[GW (G₀W₀@r²SCAN)] double perovskite Ba₂InSbO₆: calculated band gap = 3.1 eV
[DFT-HSE06] KHgF₂ [#6]: calculated band gap = 3.5 eV